First-principles data

With HSE06 (partly with r²SCAN force constants) + T-matrix and Boltzmann transport, we obtain for a lanthanum-on-carbon substitution (La_C) in zinc-blende silicon carbide (charge state +3, off-center La, free-carrier scattering neglected, defect concentration 1×10²⁰ cm⁻³) (remark: the same calculation in r2SCAN missed its lab check on dopants that give free carriers; the defect's scattering is probably a little low; from a small supercell, whose images affect the defect strongly) a mean phonon-defect scattering rate (2 THz) of 5.1 ns⁻¹, a mean phonon-defect scattering rate (3 THz) of 680 ns⁻¹, a mean phonon-defect scattering rate (4 THz) of 320 ns⁻¹, a mean phonon-defect scattering rate (6 THz) of 120 ns⁻¹, a mean phonon-defect scattering rate (8 THz) of 220 ns⁻¹ and a mean phonon-defect scattering rate (12 THz) of 210 ns⁻¹.